First-principles data

formula & space group & system & method & thermopower at 600 K for a doping level of 1e+18 cm⁻³ [μV/K] & thermopower at 600 K for a doping level of 1e+19 cm⁻³ [μV/K] & thermopower at 600 K for a doping level of 1e+20 cm⁻³ [μV/K] & thermopower at 600 K for a doping level of 1e+21 cm⁻³ [μV/K] \\
\hline
HoRh3C & Pm-3m & holes & HSE & 4 & 5 & 11 & 92 \\
ordered GeSe$_{0.25}$S$_{0.75}$ & P-1 & CB electrons & r²SCAN with spin–orbit coupling & -651 & -453 & -262 & -91 \\